We ran MVS on RuCaB in P4/nmm and found that its density of states N(E) averaged over approximately EF ± 0.4 eV is 0.527 states/eV per atom.
When a (0001)-oriented film of Al₂Cu₂Ni (thickness ≈ 10 Å, indices referred to the ordered cell, In substituted for the outermost Al) is calculated with PBEsol, the work function φ is 3.65 eV.
We ran HSE06 on a Sn₄AuCo(101) slab in P4/mmm (t_film = 3.7 Å) (remark: doubtful) and found that its density of states N(E) averaged over approximately EF ± 0.2 eV is 0.513 states/eV per atom.
When Ge₃C in Imm2 is calculated with LDA, the mean atomic volume is 16.8 Å3/atom.
When Nb₄B₂SnAs in P-6m2 is calculated with r2SCAN, the lattice parameter along the a axis is 3.347 Å and the c is 12.93 Å.
We ran PBEsol on a PdSrSb(11-20) slab in P-6m2 (t_film = 6.8 Å) and found that its calculated band gap is 0.00 eV.
We ran PBEsol on an OsTe₂(010) slab in Pnnm (t_film = 12.8 Å) and found that its surface energy γ is 1.27 J/m^2.
We ran BEEF-vdW on a Mg₃Ca₄(11-20) slab in R-3 (t_film = 14.9 Å) and found that its work function φ is 3.02 eV.
We ran r2SCAN on As substituting for Te (site 1 of 2) in ScInTe2 in R3m (1 in 14) and found that its substitutional energy is 0.77 eV.
We ran HSE06 on MgSnPAs in Cc and found that its minimum atomic pair distance r_min is 2.520 Å.
When O substituting for F (site 1 of 3) in CaCuF5 in C2/c (5% O) is calculated with r²SCAN+D3(BJ)-ATM (remark: not the ground state), the calculated widest band gap in the vicinity of the Fermi level is 0.670 eV and the calculated HOMO-LUMO gap is 0.670 eV.
When the (110) surface of LaTaO4 in Cmc21 (11.4 Å film) is calculated with r2SCAN, the EA is 1.43 eV.
When a Sc₂KRbAs₂O(100) slab in I4mm (t_film = 8.7 Å) is calculated with PBEsol, the surface energy γ is 0.82 J/m^2.
We ran r2SCAN on the point defect Ba(Y) in CuYO₃ in Pnma (1 in every 8 substituted) and found that its substitutional energy is 5.25 eV.
We ran SOGGA on a B1 CdO(001) slab (t_film = 16.5 Å) (remark: doubtful) and found that its work function φ is 4.87 eV.
When the (101) surface of BaIr2B2 in I4/mmm (7.4 Å film) is calculated with PBEsol, the work function φ is 4.33 eV.
We ran MVS on WPt2 in Cmcm and found that its calculated band gap is 0.00 eV.
We ran MS1 on a BiSnSe₃(010) slab in P2₁/m (t_film = 4.0 Å) (remark: doubtful: it includes the strain energy of another functional's geometry) and found that its surface energy γ is 0.21 J/m^2.
We ran r²SCAN+SOC on the point defect In(Ga)⁰ in Ga₄In₄Mg in I4/mmm (27-site supercell) and found that its density of states N(E) averaged over approximately EF ± 0.4 eV is 0.386 states/eV per atom.
We ran r²SCAN+rVV10 on the point defect Mn(W) in Al₃W in Pmm2 (1 in every 8 substituted) (remark: doubtful: it includes the strain energy of another functional's geometry) and found that its substitutional energy is -0.21 eV.
When a Rb(001) slab in I4/mmm (t_film = 5.3 Å) is calculated with MS1 (remark: doubtful), the density of states N(E) averaged over approximately EF ± 0.2 eV is 1.230 states/eV per atom.
We ran PBEsol on an AlCu₂Ba(10-10) slab in P6₃/mmc (t_film = 3.7 Å) (remark: doubtful) and found that its density of states N(E) averaged over approximately EF ± 0.2 eV is 0.712 states/eV per atom.
We ran PBEsol on the point defect Pd(Sn) in SnTi₂ in P6₃/mmc (8.33% Pd-doped) and found that its density of states N(E) averaged over approximately EF ± 0.4 eV is 1.018 states/eV per atom.
We ran HLE17 on a HgRb₂O₂(110) slab in I4/mmm (t_film = 11.6 Å) and found that its EA is 2.10 eV.
When the point defect Ge(Si)⁰ in Rh₄La₂Ge₃Si in P-4m2 (relative to the pure elements, supercell of 40 atoms) is calculated with r²SCAN+SOC (remark: doubtful: it includes the strain energy of another functional's geometry), the defect formation enthalpy ΔHf is 0.24 eV.
We ran WC on the (001) surface of Pt2Pd4In in C2/m (12.5 Å film) and found that its work function φ is 5.31 eV.
When the (11-20) surface of MgHg3Te4 in R3m (9.2 Å film) is calculated with HSE06, the ionization potential is 5.57 eV.
When a (100)-oriented film of HfNiAs₂ (≈10-Å-thick layer, indices in the ordered crystal's lattice basis) is calculated with HSEsol, the calculated band gap is 0.00 eV.
We ran HSE06 on a GaTi₂C(11-20) slab in R3m (t_film = 6.1 Å) and found that its density of states N(E) averaged over approximately EF ± 0.2 eV is 0.597 states/eV per atom.
When a neutral Ca-on-Pt antisite (12-fold site) in CaPt5Sb in P-1 (42-atom cell, from the pure elements) is calculated with optPBE-vdW (remark: doubtful: it includes the strain energy of another functional's geometry), the defect formation enthalpy ΔHf is -1.83 eV.
When the point defect V(Ge)⁰ in Heusler Ni₂LiGe (relative to the pure elements, supercell of 32 atoms) is calculated with HSE06 (remark: doubtful: it includes the strain energy of another functional's geometry), the defect formation enthalpy ΔHf is 3.33 eV.
We ran r2SCAN on Mg4Pd3In in P4/mmm and found that its lattice parameter along the a axis is 4.466 Å and its c is 6.857 Å.